orthorhombic Ga$_2$Al$_2$IrCo$_3$ (Pmmm, #47) by DFT-r2SCAN => net magnetic moment 0.14 μB/atom
Rb2CoF4 (I4/mmm), (001) surface, 13.7 Å film by DFT-PBEsol => net magnetic moment 0.43 μB/atom
orthorhombic Ni$_4$PtCo$_2$(100) surface (Imm2, #44), slab thickness = 5.1 Å by BEEF-vdW => net magnetic moment 1.00 μB/atom
Cu3Au-type InNi$_3$(311) surface, slab thickness = 6.7 Å by DFT (LDA) => net magnetic moment 0.09 μB/atom
tetragonal Rh$_4$VMg$_3$ (P4/mmm, #123) by DFT-PBEsol => net magnetic moment 0.02 μB/atom
MoCuO$_4$-III(100) surface, slab thickness = 9.3 Å by DFT-r2SCAN (remark: not the ground state) => net magnetic moment 0.17 μB/atom
trigonal CdCrO$_6$I(11$\bar{2}$0) surface (P312, #149), slab thickness = 5.1 Å by DFT-PBEsol (remark: not the ground state) => net magnetic moment 0.11 μB/atom
cubic MnTa(110) surface (Pm$\bar{3}$m, #221), slab thickness = 8.6 Å by optB88-vdW => net magnetic moment 0.33 μB/atom
tetragonal RhFe$_2$Cr(100) surface (I4/mmm, #139), slab thickness = 3.6 Å by DFT-PBEsol => net magnetic moment 1.41 μB/atom
rhombohedral Eu$_2$PI (R$\bar{3}$m, #166) by DFT-PBEsol => net magnetic moment 3.49 μB/atom
Cs2RbFeF6 (Fm-3m), (110) surface, 6.5 Å film by DFT-PBEsol => net magnetic moment 0.50 μB/atom
tetragonal NiCrN$_2$(110) surface (I$\bar{4}$2d, #122), slab thickness = 7.6 Å by DFT-PBEsol => net magnetic moment 0.06 μB/atom